We ran r²SCAN+U+rVV10 on NiSc2SbO6 (space group P-31m) and found that its E_form is -2.38 eV per atom.
We ran r²SCAN on MoGa2Si (space group C2/c) and found that its mass per unit volume is 6.13 g cm⁻³, its E_hull (compound itself excluded from the hull) is 108 meV/atom, its crystal binding energy relative to isolated atoms is 4.17 eV per atom and its electronic DOS g(EF) is 0.17 per eV per atom.